Cu4Au5Al (P4/mmm) was studied in DFT-r2SCAN, where its electron occupation of the 3d subshell per copper atom equals 9.8, its occupied Cu 3d band centre relative to EF equals -2.56 eV, its electron occupation of the 5d subshell per gold atom equals 9.7, its occupied Au 5d band centre relative to EF equals -5.08 eV, its electron occupation of the 3p subshell per aluminum atom equals 2.5 and its occupied Al 3p band centre relative to EF equals -4.99 eV. La6AlSi2 (Immm) was studied in DFT-r2SCAN, where its electron occupation of the 3p subshell per silicon atom equals 2.8 and its occupied Si 3p band centre relative to EF equals -2.14 eV. Within r2SCAN+rVV10, ordered Mg0.5Cd0.5Se (P-4m2) is found to have an electron occupation of the 4d subshell per cadmium atom of 10, a centroid of the occupied Cd 4d PDOS (E_VBM = 0) of -7.50 eV, an electron occupation of the 4p subshell per selenium atom of 5.3 and a centroid of the occupied Se 4p PDOS (E_VBM = 0) of -1.69 eV. Within r2SCAN+rVV10, Sn4GeTe4Se (R3m) is found to have an electron occupation of the 5s subshell per tellurium atom of 1.8, a centroid of the occupied Te 5s PDOS (E_VBM = 0) of -11.77 eV, an electron occupation of the 5p subshell per tellurium atom of 4.3, a centroid of the occupied Te 5p PDOS (E_VBM = 0) of -3.30 eV, an electron occupation of the 4p subshell per selenium atom of 4.4 and a centroid of the occupied Se 4p PDOS (E_VBM = 0) of -3.50 eV. Within DFT-r2SCAN, Ti6Sn2S (P-62m) is found to have an electron occupation of the 3d subshell per titanium atom of 3.0, an occupied Ti 3d band centre relative to EF of -1.42 eV, an electron occupation of the 5s subshell per tin atom of 1.4, an occupied Sn 5s band centre relative to EF of -8.14 eV, an electron occupation of the 5p subshell per tin atom of 3.2 and an occupied Sn 5p band centre relative to EF of -3.00 eV. Within r2SCAN+U, Mn3Nb6O11 (P-3m1) is found to have an electron occupation of the 3d subshell per manganese atom of 5.2, a centroid of the occupied Mn 3d PDOS (E_VBM = 0) of -3.89 eV, an electron occupation of the 4d subshell per niobium atom of 3.3, a centroid of the occupied Nb 4d PDOS (E_VBM = 0) of -3.18 eV, an electron occupation of the 2p subshell per oxygen atom of 5.0 and a centroid of the occupied O 2p PDOS (E_VBM = 0) of -5.47 eV. Within DFT-r2SCAN, CsGa(SeO4)2 (P-3) is found to have an electron occupation of the 4p subshell per selenium atom of 1.4, a centroid of the occupied Se 4p PDOS (E_VBM = 0) of -5.17 eV, an electron occupation of the 2p subshell per oxygen atom of 4.9 and a centroid of the occupied O 2p PDOS (E_VBM = 0) of -2.04 eV. Pd3PtSe4 (P42/m) was studied in DFT-r2SCAN, where its electron occupation of the 4d subshell per palladium atom equals 9.0, its occupied Pd 4d band centre relative to EF equals -2.30 eV, its electron occupation of the 5d subshell per platinum atom equals 8.8, its occupied Pt 5d band centre relative to EF equals -2.19 eV, its electron occupation of the 4p subshell per selenium atom equals 4.3 and its occupied Se 4p band centre relative to EF equals -3.43 eV.